{"compound": "intermediate of hydrolytic In-Sb bond cleavage by water in In(OH)₂(H₂O)-SbH₂ (InSb cluster) in aqueous solution", "system": "3 further explicit waters, in pure water, hydrolysis; at this point: with the bond broken and no new group other than water on the metal", "method": "B3LYP-D4/C-PCM", "interatomic distance r(In-Sb) for the bond to the departing group [angstrom]": 4.705}
{"compound": "W(110), with half a layer of O in threefold hollows (2×1)", "system": "band of the antisymmetric deformation of CH3 bonded to N (mixed with the umbrella of CH3 bonded to N; 4 modes per cell) at the reacting site after the step SiMe3(NMe2) → SiMe3* + NMe2*, 1.1 nm² cell", "method": "GGA-PBEsol", "remark": "such values missed their lab check in r2SCAN+rVV10; the product may have lower forms", "intensity-weighted mean harmonic frequency [1/cm]": 1406}
{"compound": "Ti", "space_group": "P63/mmc", "system": "Rh migration by the interstitial mechanism", "method": "r²SCAN", "remark": "this method missed its lab check", "highest saddle-point energy relative to the substitutional solute [eV]": 1.70}
{"compound": "(111) face of silicon with every top atom singly terminated by hydrogen and a subsequent HCl loading of 3.5 nm⁻²", "system": "recoil ejection of SiH3 from the surface, 1.15 nm² cell, 0 K, one simulation of a 3.985 eV kick along the outward normal to the whole SiH₃ unit, which is anchored by 1 Si-Si bond and whose Si sits 0.89 Å below the top atom", "method": "r2SCAN molecular dynamics", "maximum displacement magnitude among slab atoms when the SiH₃ has just cleared the surface [angstrom]": 1.64}
{"compound": "the reaction CH3OH* → CH3O* + H* on Ir(211) precovered with 1.6 (MeCp) per nm²", "system": "1.82 nm² cell", "method": "harmonic transition-state theory on rev-vdW-DF2", "remark": "this method missed its lab check on clean surfaces' barriers; any barrier to entering the layer is left out", "log10 of the unblocked reaction probability per gas-surface encounter at 300 °C (no blocking by the layer)": -0.1}
{"compound": "Ru(0001) without adsorbates", "system": "one impact of a neutral 25 eV Cl atom, incidence along the surface normal, lateral distance 0.77 Å to an Ru at the top and 1.30 Å to an Ru 2.0 Å below the top, slab temperature 0 K, at peak projectile force", "method": "r2SCAN molecular dynamics", "remark": "one trajectory, not a mean", "force acting on the projectile [eV/Å]": 66.8, "distance from the impinging particle to its closest ruthenium neighbor [angstrom]": 1.47, "vertical distance of the projectile below the host's top atom (negative above it) [angstrom]": -1.10, "kinetic energy carried by the projectile [eV]": 8.79}
{"compound": "monoclinic hafnium(IV) oxide", "space_group": "P2₁/c", "system": "Si–Ti complex (SiHf–TiHf), charge +1, spin 1/2, about C1 symmetry, nucleus: Si with 5 O at 1.70 to 1.88 Å, part of the defect, 1.77 Å from the atom with the most spin", "method": "HSE", "remark": "a lower, rearranged state exists; the isotropic part lacks core polarization", "²⁹Si isotropic hyperfine coupling constant [MHz]": 17.2, "A_dip(²⁹Si) (A∥ = A_iso + 2A_dip) [MHz]": -0.53}
{"compound": "4H-SiC", "space_group": "P63mc", "system": "Cl on C's site next to vanadium (V, which isn't a vacancy) on Si's site, 4H polytype, charge -1, spin 3/2, on the hexagonal site of C and the hexagonal site of Si, about Cs symmetry, nucleus: Si with 4 C at 1.84 to 1.91 Å, 2.78 Å from the atom with the most spin", "method": "HSE", "spin-up minus spin-down electron count in the atom's Voronoi cell [electrons]": 0.067, "Ns↑ − Ns↓ in the atom's PAW sphere [electrons]": 0.003, "integrated p spin density inside the atomic PAW sphere [electrons]": 0.007, "d-projected spin magnetization within the atom's PAW sphere [electrons]": 0.013}
{"compound": "monoclinic zirconium(IV) oxide", "space_group": "P2₁/c", "system": "Ca dopant on a Zr site (CaZr), charge -1, spin 1/2, about C1 symmetry, nucleus: Zr with 7 O at 2.05 to 2.26 Å, 4.77 Å from the atom with the most spin", "method": "r2SCAN on HSE06 geometries", "remark": "this charge is never the stable one; the isotropic part lacks core polarization; in a test radical the isotropic part was over 25% off the all-electron value", "⁹¹Zr anisotropic hyperfine coupling constant b (A∥ = a + 2b) [MHz]": -1.08}
{"compound": "aqueous cleavage of the Si-O bond of Si(C₆H₅)(OH)₂-OSiH₃ (a cluster model of a low-k film or a silane's monolayer) by H₃PO₄", "system": "with 3 extra explicit water molecules and 1 M etchant, via an associative route", "method": "r2SCAN-D4/SMD//B3LYP-D4", "remark": "this method missed its lab check", "Gibbs energy change ΔG for forming the prereaction complex from the separated reactants at 25 °C [kJ mol⁻¹]": 9.1, "relative free energy ΔG of the adduct IM1 at 25 °C (separated reactants taken as zero) [kJ mol⁻¹]": 46.9, "ΔG‡(TS2, H transfer) measured from the separated reactants at 25 °C [kJ mol⁻¹]": 57.4, "Gibbs energy ΔG of the 2nd intermediate (addition complex) relative to the infinitely separated reactants at 25 °C [kJ mol⁻¹]": 57.6, "Gibbs free energy change from the isolated reactants to transition state 3 (silicon–oxygen bond scission) at 25 °C [kJ mol⁻¹]": 66.1, "product-complex free energy at 25 °C, referenced to the free reactants [kJ mol⁻¹]": 14.2}
{"compound": "otherwise adsorbate-free Ge(001)-(2×1)", "system": "reaction AsH2* → AsH* + H* (decomposition of an adsorbed fragment; the group's H moves to a surface Ge atom that is bonded to its site, and its As atom bonds to a surface Ge atom that is bonded to its site) at neighbouring atoms of two dimers in one row (Ge-AsH2 and Ge-H), lateral cell area of 2.56 nm²", "method": "r2SCAN+rVV10", "ZPE contribution to the activation energy [eV]": -0.06, "zero-point correction to ΔE_rxn [eV]": 0.00}
{"compound": "W₂N (ditungsten nitride)", "space_group": "I4₁/amd", "system": "freestanding [100]-oriented nanowire, 0.57 nm in diameter,, modeled as a periodic W₆N₃ cell of 9 atoms", "method": "PBEsol on rescaled r2SCAN geometries", "remark": "not checked against measurements; partly reconstructed from the ideal cut", "energy per atom relative to the bulk crystal at 0 K [eV/atom]": 1.414, "(E − E_bulk)/A at 0 K (A the nominal surface area) [J m-2]": 2.68}
{"compound": "zinc-blende Ge₀.₅Si₀.₅", "system": "Ag dopant on a Ge site (AgGe), ordered host, 1×10²⁰ defects per cm³ in charge state -1, excluding free-carrier scattering", "method": "HSE06 (partly with r2SCAN force constants) + T-matrix and Boltzmann transport", "remark": "the same calculation in r2SCAN missed its lab check on dopants that give free carriers; rough, as its electronic state depends on the k-points; the real, disordered material conducts heat much less well; the force constants are rough", "thermal conductivity (lattice part, 200 K) [W/mK]": 41.2, "thermal conductivity (lattice part, 400 K) [W/mK]": 26.2, "thermal conductivity (lattice part, 600 K) [W/mK]": 20.6}
{"compound": "α-gallium mononitride", "system": "Al–Ca complex (AlGa–CaGa), charge +1, spin 1, about C1 symmetry, nucleus: Al with 4 N at 1.85 to 1.91 Å, part of the defect, 4.0 Å from the atom with the most spin", "method": "HSE", "²⁷Al nuclear quadrupole coupling constant (NQCC) [MHz]": 3.27, "η_EFG": 0.79, "spin-up minus spin-down electron count in the atom's Voronoi cell [electrons]": -0.001}
{"compound": "amorphous In-Ga oxide (In:Ga = 1:2)", "system": "O atom (of a hydroxyl; neighbours Ga at 1.92 Å (which has 5 O), In at 2.10 Å (5 O); H at 0.971 Å; 0.97 Å from the defect) at interstitial H (charge +1; as a hydroxyl; nearest metals Ga at 2.4 Å, In at 2.6 Å, Ga at 3.1 Å, Ga at 3.2 Å and In at 3.2 Å), 1 eV broadening, energy scale calibrated to ZnO's measured peak", "method": "r2SCAN with a full core hole", "remark": "not checked against measurements; a learned potential made the glass; includes a lasting rearrangement of the glass", "O K-edge XANES peak cross-section (only peak) [Mb]": 1.84}
{"compound": "Rh(EtCp)(chd)/purge/O₂/purge/H₂/purge sequence for thermal ALD of Rh on Rh(100)", "system": "doses: 10 Pa for 2 s then 100 Pa for 10 s then 100 Pa for 10 s, with 5 s purges, chd: 1,3-cyclohexadiene", "method": "a mean-field microkinetic model on RPBE//rev-vdW-DF2 (worse than guessing on published processes)", "remark": "this model missed its lab check; the model has no sink for the precursor's carbon, so any that stays limits growth; saturation is unsure, as dense layers rebuild the surface; no growth of Rh; that may be false, as this functional puts deposition too far uphill", "net number of Rh atoms deposited per unit area per cycle at 100 °C [atoms/nm²]": 0.00, "net number of Rh atoms deposited per unit area per cycle at 200 °C [atoms/nm²]": 0.00, "net number of Rh atoms deposited per unit area per cycle at 300 °C [atoms/nm²]": 0.00}
{"compound": "Gd-substituted polar orthorhombic HfO₂ with Gd on 6.25% of cation sites and 1.56% of the O sites vacant to compensate it", "system": "Hf₃₀Gd₂O₆₃ SQS (one configuration), (111) film strained biaxially by +3%, collective polarization reversal, anions crossing the cation planes, Pbcm-mediated", "method": "r²SCAN", "remark": "not checked against measurements", "barrier height for polarization switching [meV per formula unit]": 193.8, "ΔE between final and initial polarization states, E_final − E_initial, with dopants kept on their original sites [meV per formula unit]": -2.5, "spontaneous polarisation along c, taken as half the switched charge [μC cm⁻²]": 76.9}
{"compound": "B diffusion along the Σ13 (431)[-111] symmetric tilt grain boundary in bcc Mo", "method": "GGA-PBEsol", "remark": "the same calculation in r2SCAN missed its lab check", "segregation energy from the energetically most favorable site in bulk molybdenum (negative if exothermic) [eV]": -2.59}
{"compound": "clean Cu(110) single-crystal surface", "system": "ordered monolayer of the phosphonic acid C6H7O3P (R-PO(OH)2 → RPO3H* + ½ H2, R = phenyl), Γ = 3.19 molecules nm⁻², 2/cell", "method": "rev-vdW-DF2", "remark": "not checked against measurements", "work function of the bare surface [eV]": 4.72}
{"compound": "amorphous indium gallium zinc oxide with an atomic ratio of In:Ga:Zn = 5:1:3", "system": "In atom (bonded to 6 O; 3.63 Å from the defect) at an O vacancy holding one H (charge +1; as H on metal; the missing O was bonded to 3 In and 1 Zn; nearest metals Zn at 1.9 Å, In at 2.1 Å, In at 2.2 Å, In at 2.8 Å and Zn at 3.0 Å)", "method": "r²SCAN", "remark": "such values missed their lab check, which had only other elements; a learned potential made the glass", "¹¹⁵In C_Q [MHz]": -210, "quadrupolar asymmetry": 0.64}
{"compound": "gas-phase ligand exchange Ru(Me-amd)2(CO)2 + SiH2I2 → Ru(Me-amd)I(CO)2 + SiH2IN(C(CH3)(NCH3))(CH3)", "system": "Me-amd: N,N'-dimethylacetamidinate", "method": "PBE0-D3(BJ)//ωB97X-D3(BJ)", "remark": "not checked against measurements", "activation enthalpy at 298 K relative to the separated reactants on the singlet surface [kJ mol⁻¹]": -13.0}
{"compound": "gaseous HfCp(OH)", "system": "name: (cyclopentadienyl)(hydroxo)hafnium", "method": "binary-encounter-Bethe (BEB) theory on G0W0 levels//ωB97X-D3(BJ)", "remark": "not checked against measurements; spin-contaminated", "50 eV total electron ionisation (EI) cross-section [Å²]": 19.7, "70 eV total electron ionisation (EI) cross-section [Å²]": 20.3, "100 eV total electron ionisation (EI) cross-section [Å²]": 19.4, "200 eV total electron ionisation (EI) cross-section [Å²]": 15.1, "500 eV total electron ionisation (EI) cross-section [Å²]": 8.79, "1000 eV total electron ionisation (EI) cross-section [Å²]": 5.31}
{"compound": "La₂Hf₂O₇ glass", "system": "reaction La-O + HF → La-F + H-O of one molecule with one La-O bond, for one 2.39 Å bond chosen for a low-energy transition state, attacked La bonded to 8 O, leaving O bonded to 1 Hf and 2 La at 100° and 115° to that bond", "method": "r2SCAN+rVV10", "remark": "this method missed its lab check on reaction energies; a learned potential made the glass; other bonds change too; the search is unsure in glasses with a metal; the molecule falls apart with no barrier; the attacked bond doesn't fully break; the energy may include a settling of the glass", "reaction free energy ΔG (T = 25 °C, p = 1 bar for each gas) [eV]": -1.02, "reaction free energy ΔG (T = 400 °C, p = 1 bar for each gas) [eV]": -0.53, "reaction free energy ΔG (T = 900 °C, p = 1 bar for each gas) [eV]": 0.10}
{"compound": "zinc-blende gallium monophosphide", "space_group": "F4̄3m", "system": "Mn dopant on a Ga site (MnGa), charge 0, spin 2, about C3v symmetry, nucleus: P with 4 Ga at 2.35 to 2.36 Å, 5.95 Å from the atom with the most spin, mean of 6 alike", "method": "HSE", "spin-up minus spin-down electron count in the atom's Voronoi cell [electrons]": 0.004, "Ns↑ − Ns↓ in the atom's PAW sphere [electrons]": 0.001, "integrated p spin density inside the atomic PAW sphere [electrons]": 0.001}